Computed values

At the HSE06 level, a calcium substitutional on aluminum next to a lithium substitutional on aluminum (Ca_{Al}–Li_{Al}) in wurtzite aluminum nitride (No. 186) (charge -2, spin 1/2, about Cs symmetry, nucleus: Al with 4 N at 1.86 to 1.90 Å, 4.5 Å from the atom with the most spin, mean of 2 alike) (remark: the isotropic part lacks core polarization) shows an a_iso(²⁷Al) of 3.05 MHz and a ²⁷Al anisotropic hyperfine constant b (A∥ = a + 2b) of 1.06 MHz.